Simulation summary

With HSE06 (partly with r2SCAN force constants) + T-matrix, we obtain for a S dopant on an O site in baddeleyite-type hafnium oxide (CN = 3 O site, neutral, S relaxes off the ideal substitutional position) (remark: not checked against measurements; the host's anharmonic force constants fit less well than usual) a lowest resonance frequency of phonon scattering from scattering phase shifts, sharp and broad resonances alike of 5.6 THz.

Calculations on a vanadium dopant on an Al site in 2H-aluminum nitride (charge q = 0, 2S = 2) with r2SCAN + T-matrix (remark: not checked against measurements; leaves out scattering by the defect's spin or reorientation) yield a lowest resonance frequency of phonon scattering from scattering phase shifts, sharp and broad resonances alike of 4.8 THz.

Calculations on a Pt dopant on a Mg site in B1 magnesium oxide (charge q = 0, 2S = 2) with r2SCAN + T-matrix (remark: not checked against measurements; leaves out scattering by the defect's spin or reorientation) yield a lowest resonance frequency of phonon scattering from scattering phase shifts, sharp and broad resonances alike of 3.4 THz.

With r2SCAN + T-matrix, we obtain for a Sr dopant on a Zn site in zincite (zinc oxide) (electrically neutral) (remark: not checked against measurements) a lowest resonance frequency of phonon scattering from scattering phase shifts, sharp and broad resonances alike of 1.8 THz.

With PBEsol (partly with r2SCAN force constants) + T-matrix, we obtain for an interstitial H atom in bromellite (beryllium oxide) (in the q = -1 charge state) (remark: not checked against measurements; the defect's scattering is probably a little low; a charged defect's resonance can depend on the cell's size) a lowest resonance frequency of phonon scattering from scattering phase shifts, sharp and broad resonances alike of 10 THz.

Calculations on a Cl dopant on an As site in zinc-blende gallium arsenide in F$\bar{4}$3m (in the q = +2 charge state) with r2SCAN + T-matrix (remark: not checked against measurements; the defect's scattering is probably a little low; a charged defect's resonance can depend on the cell's size; rough, as a distortion around the defect is nearly unstable) yield a lowest resonance frequency of phonon scattering from scattering phase shifts, sharp and broad resonances alike of 1.6 THz.

With PBEsol (partly with r2SCAN force constants) + T-matrix, we obtain for Ge on P's site in zinc-blende AlP in F-43m (charge -1) (remark: not checked against measurements; the defect's scattering is probably a little low; a charged defect's resonance can depend on the cell's size) a lowest resonance frequency of phonon scattering from scattering phase shifts, sharp and broad resonances alike of 2.8 THz.

Calculations on an interstitial Ti atom in diamond cubic silicon (q = +1, 3 unpaired spins) with HSE06 (partly with r2SCAN force constants) + T-matrix (remark: not checked against measurements; leaves out scattering by the defect's spin or reorientation) yield a lowest resonance frequency of phonon scattering from scattering phase shifts, sharp and broad resonances alike of 7.1 THz.

With PBEsol (partly with r2SCAN force constants) + T-matrix, we obtain for Hf on C's site in 4H-SiC in P63mc (4H polytype, hexagonal (h) C site, charge +2, Hf relaxed off the site, like an interstitial beside a vacancy) (remark: not checked against measurements; the defect's scattering is probably a little low; a charged defect's resonance can depend on the cell's size; from a small supercell, whose images affect the defect strongly) a lowest resonance frequency of phonon scattering from scattering phase shifts, sharp and broad resonances alike of 3.3 THz.

With PBEsol (partly with r2SCAN force constants) + T-matrix, we obtain for a Na dopant on an In site in rhombohedral indium gallium zinc oxide in R3m (ordered structure, neutral charge state) (remark: not checked against measurements; the real, disordered material conducts heat much less well) a lowest resonance frequency of phonon scattering from scattering phase shifts, sharp and broad resonances alike of 2.3 THz.

Calculations on a Mo dopant on an Al site in corundum (alumina) (in the q = +3 charge state) with r2SCAN + T-matrix (remark: not checked against measurements; the defect's scattering is probably a little low; a charged defect's resonance can depend on the cell's size) yield a lowest resonance frequency of phonon scattering from scattering phase shifts, sharp and broad resonances alike of 4.2 THz.

Calculations on a Rh dopant on a Si site in beta-silicon nitride in P6$_3$/m (in the q = +1 charge state) with PBEsol (partly with r2SCAN force constants) + T-matrix (remark: not checked against measurements; the defect's scattering is probably a little low; a charged defect's resonance can depend on the cell's size; this method makes the pure crystal's conductivity far too high) yield a lowest resonance frequency of phonon scattering from scattering phase shifts, sharp and broad resonances alike of 3.4 THz.

With r2SCAN + T-matrix, we obtain for Ce on C's site in C in Fd-3m (neutral) (remark: not checked against measurements) a lowest resonance frequency of phonon scattering from scattering phase shifts, sharp and broad resonances alike of 3.9 THz.

With r2SCAN + T-matrix, we obtain for Zr on B's site in zinc-blende BP in F-43m (charge +1, Zr relaxed off the site) (remark: not checked against measurements) a lowest resonance frequency of phonon scattering from scattering phase shifts, sharp and broad resonances alike of 4.1 THz.

With PBEsol (partly with r2SCAN force constants) + T-matrix, we obtain for an interstitial Ni atom in cubic aluminum arsenide (electrically neutral) (remark: not checked against measurements; rough, as an atom is too loosely held to be harmonic) a lowest resonance frequency of phonon scattering from scattering phase shifts, sharp and broad resonances alike of 1.5 THz.

Calculations on an interstitial Ni atom in zinc-blende indium phosphide in F$\bar{4}$3m (charge state +1, 1 unpaired electron) with r2SCAN + T-matrix (remark: not checked against measurements; the defect's scattering is probably a little low; a charged defect's resonance can depend on the cell's size; leaves out scattering by the defect's spin or reorientation) yield a lowest resonance frequency of phonon scattering from scattering phase shifts, sharp and broad resonances alike of 2.8 THz.

Calculations on Er on Ga's site in zinc-blende GaSb in F-43m (neutral, Er relaxed off the site, like an interstitial beside a vacancy) with PBEsol (partly with r2SCAN force constants) + T-matrix (remark: not checked against measurements; from a small supercell, whose images affect the defect strongly; the host's gap nearly or wholly closes in this functional) yield a lowest resonance frequency of phonon scattering from scattering phase shifts, sharp and broad resonances alike of 1.1 THz.

Calculations on a K dopant on a Ga site in α-gallium nitride (in the q = -2 charge state) with HSE06 (partly with r2SCAN force constants) + T-matrix (remark: not checked against measurements; the defect's scattering is probably a little low; a charged defect's resonance can depend on the cell's size) yield a lowest resonance frequency of phonon scattering from scattering phase shifts, sharp and broad resonances alike of 2.9 THz.

Calculations on an Au dopant on a Sn site in rutile tin dioxide (in the q = +1 charge state) with HSE06 (partly with r2SCAN force constants) + T-matrix (remark: not checked against measurements; the defect's scattering is probably a little low; a charged defect's resonance can depend on the cell's size) yield a lowest resonance frequency of phonon scattering from scattering phase shifts, sharp and broad resonances alike of 4.2 THz.

Calculations on a H dopant on a Sb site in zinc-blende aluminum antimonide (charge state 0, optimized geometry with off-center H, similar to an interstitial-vacancy complex) with PBEsol (partly with r2SCAN force constants) + T-matrix (remark: not checked against measurements; rough, as an atom is too loosely held to be harmonic) yield a lowest resonance frequency of phonon scattering from scattering phase shifts, sharp and broad resonances alike of 0.85 THz.

With r2SCAN + T-matrix, we obtain for a F dopant on a N site in cubic boron nitride in F$\bar{4}$3m (in the q = +2 charge state) (remark: not checked against measurements; the defect's scattering is probably a little low; a charged defect's resonance can depend on the cell's size) a lowest resonance frequency of phonon scattering from scattering phase shifts, sharp and broad resonances alike of 6.7 THz.

Calculations on a Ta dopant on a Ge site in zinc-blende Ge$_{0.5}$Si$_{0.5}$ (ordered configuration, -1 charge state, 2 unpaired spins) with PBEsol (partly with r2SCAN force constants) + T-matrix (remark: not checked against measurements; leaves out scattering by the defect's spin or reorientation; from a small supercell, whose images affect the defect strongly; the real, disordered material conducts heat much less well) yield a lowest resonance frequency of phonon scattering from scattering phase shifts, sharp and broad resonances alike of 1.9 THz.